Calculated properties

tetragonal AgNaBeSiSe₄ [I4̄]
functional: PET-OMat-S (machine-learned potential)
remark: doubtful: the cell and its end members may not have kept one structure
ΔE_mix vs. I4̄ BeAg₂SiSe₄ and I4̄ BeNa₂SiSe₄: 19.26 meV per atom